Simulation summary

indium thiobromide [P2<sub>1</sub>/c] by r2SCAN+rVV10 => electron mass (at 9° from the normal to the ab plane) 0.38 m_e, electron mass (along b) 0.45 m_e, electron mass (at 9° from a) 0.47 m_e
GeRuS [Pmn2<sub>1</sub>] by r2SCAN shifted to the HSE06 gap => refractive index at long wavelengths 3.88, electronic permittivity 15.1, refractive index at 589 nm 5.09, birefringence at long wavelengths 0.227, birefringence at 589 nm 0.548, onset of direct absorption at 1 per μm 1.75 eV
K2AgCoF6 [P-1] by r2SCAN+U => field gradient Vzz (Co) 20.8 ×10²¹ V/m², field gradient's asymmetry (Co) 0.13, quadrupole coupling size (Co) 211 MHz, highest NQR line (Co) 45.2 MHz
BeBr<sub>6</sub>Li<sub>4</sub> [Cc] by r2SCAN+rVV10 => electron density of states mass 0.41 m_e, effective density of conduction states at 300 K 6.6e+18 per cm³, distance to the next conduction band 0.80 eV, hole mass 2.0 m_e, hole density of states mass 2.7 m_e, effective density of valence states at 300 K 1.1e+20 per cm³
CuGa<sub>4</sub>Mg<sub>5</sub> [P4/mmm] by r²SCAN => mean Bader basin volume (Mg) 6.4 Å³, mean Bader basin volume (Cu) 25.9 Å³, mean Bader basin volume (Ga) 30.2 Å³
C<sub>6</sub>H<sub>8</sub>BrN [Pnma] by r2SCAN+rVV10 => electron mass (along c) 3.6 m_e, electron mass (along b) 12 m_e
Sr3Zn2Al9 [Immm] by r²SCAN => interband ε2 (0.5 eV) 95, interband ε2 (0.75 eV) 52, interband ε2 (1 eV) 36, interband ε2 (1.25 eV) 29, interband ε2 (1.5 eV) 26, interband ε2 (2 eV) 28
Ge<sub>4</sub>Nb<sub>3</sub>Tb<sub>2</sub> [Pnma] by r²SCAN => mean Bader basin volume (Tb) 16.8 Å³, mean Bader basin volume (Nb) 16.6 Å³, mean Bader basin volume (Ge) 21.7 Å³
Ac<sub>2</sub>MnPuS<sub>6</sub> [R-3] by r²SCAN => nearest neighbours (Mn–S) 2.51 Å, nearest neighbours (Pu–S) 2.67 Å, nearest neighbours (Ac–S) 2.97 Å
F<sub>5</sub>FeSr [P2<sub>1</sub>/c] by r2SCAN+U shifted to the HSE06 gap => refractive index at 589 nm (along c) 1.54, refractive index at 589 nm (along b) 1.54, refractive index at 589 nm (perpendicular to the bc plane) 1.57
GaHfTiZn [I-4m2] by r²SCAN => electrons per atom (filled shells, Ga 4s) 1.2, band centre from the Fermi level (filled shells, Ga 4s) -6.99 eV, electrons per atom (filled shells, Ga 4p) 2.8, band centre from the Fermi level (filled shells, Ga 4p) -2.89 eV
CdO<sub>6</sub>Pb<sub>2</sub>U [P2<sub>1</sub>/c] by r2SCAN shifted to the HSE06 gap => refractive index at 589 nm (nearly perpendicular to the ab plane) 2.32, refractive index at 589 nm (along b) 2.36, refractive index at 589 nm (at 7° from a) 2.40